Simulation summary

r2SCAN on r2SCAN+rVV10 geometries predicts that a surface Ni atom (bonded to 6 Al and 3 Ni, and to S of the adsorbate; 0.1 Å below the adsorbate-free surface's top heavy atom) beside intact adsorbed thiophene on bare (110) face of NiAl (θ = 1.08 nm⁻²) has a ground-state partial charge on Ni from Bader analysis of -1.44 e and a Bader charge of Ni with the core hole (hole charge included) of -0.70 e.

r2SCAN on r2SCAN+rVV10 geometries gives a surface Ni atom (bonded to 5 Si, and to Zr of the adsorbate; 1.3 Å below the adsorbate-free surface's top heavy atom) beside intact adsorbed ZrCl4 on bare NiSi(010), in the setting Pnma, whose b is the shortest axis (coverage 0.89 per nm²) (remark: the thin slab distorts; the surface is metastable, as it has a lower form; a bond of the surface opens) a ground-state partial charge on Ni from Bader analysis of -0.54 e and a Bader charge of Ni with the core hole (hole charge included) of -0.15 e.